DFT results

## trigonal Pt$_2$Al$_3$ [P-3m1]
AM05 results
electronic DOS in a window of about ±0.4 eV centered on the Fermi energy: 0.192 states/eV per atom

## orthorhombic Ti$_3$AgCu$_4$ [Pmm2]
r2SCAN+SOC results
electronic DOS in a window of about ±0.4 eV centered on the Fermi energy: 0.758 states/eV per atom

## monoclinic Sr$_7$CaSb$_2$As$_2$ [C2], intermediate defect pair
r2SCAN+SOC results
electronic DOS in a window of about ±0.4 eV centered on the Fermi energy: 0.457 states/eV per atom

## tetragonal SrMgIn$_2$Al [I-4m2]
TM results
electronic DOS in a window of about ±0.4 eV centered on the Fermi energy: 0.286 states/eV per atom

## InAl3B4As8 [Cm], neutral Al-on-As antisite (site 1 of 8), 48-atom cell
r²SCAN results
electronic DOS in a window of about ±0.4 eV centered on the Fermi energy: 0.077 states/eV per atom

## Ba7ZrCa4Au4 [Imm2], far pair
r2SCAN+SOC results
electronic DOS in a window of about ±0.4 eV centered on the Fermi energy: 0.970 states/eV per atom

## Pd4AuCu3 [P4/mmm], Zn substituting for Cu (site 2 of 3), 1 in 12
optB88-vdW results
electronic DOS in a window of about ±0.4 eV centered on the Fermi energy: 0.751 states/eV per atom

## cubic YRuGa$_3$ [Pm-3m], Al$_\text{Ga}$ (14-fold site), substitution level 1/18
GGA-PBEsol results
electronic DOS in a window of about ±0.4 eV centered on the Fermi energy: 0.419 states/eV per atom

## orthorhombic MgRuIn$_2$ [Cmcm], Ag$_\text{Ru}$, substitution level 1/6
r²SCAN results
electronic DOS in a window of about ±0.4 eV centered on the Fermi energy: 0.436 states/eV per atom

## orthorhombic MnFe$_5$CoNi [Immm]
r2SCAN+rVV10 results
electronic DOS in a window of about ±0.4 eV centered on the Fermi energy: 0.673 states/eV per atom
spin polarization around the Fermi energy: -47.53 %
largest single-site spin moment (m$_{max}$): 2.982 μ_B

## Ni6InSn [P-6m2], neutral C interstitial, 24-atom cell
mBEEF results
electronic DOS in a window of about ±0.4 eV centered on the Fermi energy: 0.701 states/eV per atom

## tetragonal La$_2$Pd$_5$Ge$_2$ [P4/mmm], Va$_\text{La}^{0}$ (12-fold site), calculated in a cell of 36 atoms
rev-vdW-DF2 results
electronic DOS in a window of about ±0.4 eV centered on the Fermi energy: 0.539 states/eV per atom

## Mg11PbNb4Ir16 [I4/mmm]
HSE results
electronic DOS in a window of about ±0.4 eV centered on the Fermi energy: 0.145 states/eV per atom

## Mg15Mn [P-6m2]
HSE results
electronic DOS in a window of about ±0.4 eV centered on the Fermi energy: 0.349 states/eV per atom
spin polarization around the Fermi energy: -5.89 %
largest single-site spin moment (m$_{max}$): 4.665 μ_B

## NbWS$_3$Se, S$_\text{Se}^{0}$ in a sheet, calculated in a cell of 36 atoms
r²SCAN results
electronic DOS in a window of about ±0.4 eV centered on the Fermi energy: 0.399 states/eV per atom

## tetragonal VNi$_2$Ga [I4/mmm]
HSE results
remark: doubtful: it relaxed to a cell whose proportions differ from the given one's by over 8%
electronic DOS in a window of about ±0.4 eV centered on the Fermi energy: 0.492 states/eV per atom

## rhombohedral In$_3$Te$_4$ [R-3m], Gd$_\text{In}$ (site 1 of 2), substitution level 1/12
rVV10 results
remark: doubtful
electronic DOS in a window of about ±0.4 eV centered on the Fermi energy: 0.435 states/eV per atom

## Sc4AuGa3 [Pmm2], neutral Ga-on-Sc antisite (next to 2 Au and 5 Ga), 32-atom cell
HSE results
electronic DOS in a window of about ±0.4 eV centered on the Fermi energy: 0.521 states/eV per atom

## Mo$_2$GaC MAX phase [P6$_3$/mmc], Ag$_\text{Mo}$, 6.25% Ag doping
HISS results
electronic DOS in a window of about ±0.4 eV centered on the Fermi energy: 0.371 states/eV per atom

## orthorhombic TiNb$_5$Co$_6$ [Immm]
r²SCAN results
electronic DOS in a window of about ±0.4 eV centered on the Fermi energy: 0.885 states/eV per atom

## UAuCu4 [F-43m], neutral Cu-on-U antisite, 24-atom cell
HSE results
remark: not the ground state; doubtful: the cells may be in different spin or electronic states, so their differences needn't come from the stated change
electronic DOS in a window of about ±0.4 eV centered on the Fermi energy: 0.353 states/eV per atom
spin polarization around the Fermi energy: 3.21 %
total spin moment per cell: 6.856 μ_B
largest single-site spin moment (m$_{max}$): 1.970 μ_B

## triclinic SnSi$_5$C$_2$Ge$_4$ [P1], Va$_\text{Ge}^{0}$ (site 2 of 4), calculated in a cell of 24 atoms
r²SCAN results
electronic DOS in a window of about ±0.4 eV centered on the Fermi energy: 0.128 states/eV per atom

## monoclinic W$_2$Mo$_7$Pt$_3$ [Pm], Ta$_\text{W}$ (site 2 of 2), substitution level 1/4
GGA-PBEsol results
electronic DOS in a window of about ±0.4 eV centered on the Fermi energy: 0.852 states/eV per atom

## Hf4Ti3N7 [R3m], C substituting for N (site 5 of 7), 4.76% C
r²SCAN results
electronic DOS in a window of about ±0.4 eV centered on the Fermi energy: 0.339 states/eV per atom

## orthorhombic YFeAl$_4$ [Pmma], Ti$_\text{Y}$, substitution level 1/4
TPSS results
electronic DOS in a window of about ±0.4 eV centered on the Fermi energy: 0.476 states/eV per atom

## ZrNbSn [I4/mmm], Sb substituting for Sn, 1 in 10
r2SCAN+rVV10 results
electronic DOS in a window of about ±0.4 eV centered on the Fermi energy: 0.507 states/eV per atom

## triclinic NbWS$_4$ [P1]
HSE12s results
electronic DOS in a window of about ±0.4 eV centered on the Fermi energy: 0.341 states/eV per atom

## rhombohedral Ti$_3$Nb$_2$Al$_2$ [R-3m]
OFR2 results
electronic DOS in a window of about ±0.4 eV centered on the Fermi energy: 1.053 states/eV per atom

## 1T-platinum diselenide [P-3m1], Bi$_\text{Pt}$, substitution level 1/9
r2SCAN-L results
electronic DOS in a window of about ±0.4 eV centered on the Fermi energy: 0.196 states/eV per atom

## tetragonal ZrPt$_6$Sn [P4/mmm], W$_\text{Zr}$, substitution level 1/4
GGA-PBEsol results
electronic DOS in a window of about ±0.4 eV centered on the Fermi energy: 0.456 states/eV per atom

## trigonal Ta$_3$MnGa$_2$C$_2$ [P3m1], Zr$_\text{Ta}$ (site 2 of 3), substitution level 1/12
HSE results
electronic DOS in a window of about ±0.4 eV centered on the Fermi energy: 0.233 states/eV per atom
spin polarization around the Fermi energy: 6.56 %
total spin moment per cell: 13.08 μ_B
largest single-site spin moment (m$_{max}$): 3.700 μ_B

## MgLa14Bi [P4/mmm], neutral Mg-on-La antisite (site 5 of 5), 32-atom cell
r²SCAN results
remark: doubtful: the cells may differ in a second way, such as a distortion that only some of them made, so their differences needn't come from the stated change
electronic DOS in a window of about ±0.4 eV centered on the Fermi energy: 1.290 states/eV per atom